DFT results

- alpha-copper indium diselenide, -0.5% biaxial strain in the (001) plane: PET-OMat-S+D3(BJ) (machine-learned potential) energy relative to the unstrained structure 0.186 meV per atom, mean in-plane stress (negative in compression) -0.256 GPa
- Tl<sub>2</sub>BiSbTe<sub>4</sub> (space group No. 12), +1.5% uniaxial strain along [100], other dimensions held: PBE energy relative to the unstrained structure 0.794 meV per atom, applied uniaxial stress (σ > 0 for tension) 0.574 GPa
- Cd3ZnSSe3 (space group Pm), +1.6% biaxial strain in the (001) plane: PBE energy relative to the unstrained structure 2.905 meV per atom, mean in-plane stress (negative in compression) 1.193 GPa
- TaW2Mo (space group P2/m), +2% uniaxial strain along [010]: EAM (force field) energy relative to the unstrained structure 6.585 meV per atom, applied uniaxial stress (σ > 0 for tension) 6.510 GPa